Simulation summary

Calculations on the aluminum tin telluride Al<sub>2</sub>SnTe (I-42d) with r²SCAN+rVV10 yield a formation energy from the elements of -0.14 eV per atom.

Calculations on zinc silicon diarsenide (Pna2<sub>1</sub>) with DFT-HSE06 yield a calculated energy band gap of 1.68 eV. Experimentally, ZnSiAs2 (chalcopyrite, I-42d) has a band gap of 1.74 eV (298 K, pseudodirect).

Calculations on the nickel gold silicide Ni<sub>11</sub>Au<sub>6</sub>Si (P-3) with DFT-r2SCAN (remark: the magnetic order is undecided) yield a total magnetic moment per atom of 0.37 μ_B/atom.

With DFT-HSE06, we obtain for the zirconium tin oxide ZrSn<sub>2</sub>O<sub>6</sub> (P-31m) a cell volume per atom of 12.1 Å³/atom.

Calculations on tantalum oxide phosphate (Pnma) with TASK yield a calculated E<sub>g</sub>,dir^TASK − E<sub>g</sub>,fund^TASK of 0.19 eV.

Calculations on the iridium silicide Ir<sub>5</sub>Si<sub>4</sub> (R-3m) with DFT-r2SCAN yield a formation energy from the elements of -0.49 eV per atom.

Calculations on BaInCl (R-3m) with r²SCAN+rVV10 yield a total magnetic moment per atom of 0.00 μ_B/atom.

Calculations on intermetallic Y<sub>2</sub>Ni (P3m1) with DFT-PBEsol yield a formation energy from the elements of -0.24 eV per atom.

With DFT-r2SCAN, we obtain for intermetallic MoIrPt<sub>2</sub> (C2/m) a formation energy from the elements of -0.27 eV per atom.

With DFT-r2SCAN, we obtain for gadolinium sesquioxide (R-3m) a largest local moment of 6.83 μB, a saturation magnetization of 0.00 T and a lowest energy among non-FM spin configurations, referenced to FM of -5 meV per magnetic atom.

With DFT-r2SCAN, we obtain for intermetallic Ag<sub>7</sub>CdIn<sub>4</sub> (C2/m) a cell volume per atom of 20.0 Å³/atom.

Calculations on the manganese tin selenide Mn<sub>4</sub>SnSe<sub>8</sub> (F-43m) with DFT-r2SCAN yield a formation energy from the elements of -0.65 eV per atom.

Calculations on the calcium zirconium carbide Ca<sub>11</sub>ZrC<sub>24</sub> (P-1) with DFT-r2SCAN yield a largest local moment of 0.18 μB, a saturation magnetization of 0.00 T and a lowest energy among non-FM spin configurations, referenced to FM of -20 meV per magnetic atom.

Calculations on Zn<sub>5</sub>O<sub>2</sub>F<sub>6</sub> (P4<sub>3</sub>32) with DFT-HSE06 yield a total magnetic moment per atom of 0.00 μ_B/atom.

With DFT-r2SCAN, we obtain for the (001) surface plane of magnesium zinc oxide MgZn<sub>2</sub>O<sub>3</sub> (Immm) a surface energy per unit area of 0.93 J/m^2.

Calculations on the cesium silver iodide CsAgI<sub>2</sub> (Pcca) with r²SCAN+rVV10 yield a calculated min. direct gap of 2.53 eV.